First-principles data

* bixbyite In2O3 [Ia-3], N on O's site, charge +3, C1 symmetry, atom: the defect's N, with 1 O and 1 In as neighbours: r2SCAN bond angle θ(O-N-In) 76 °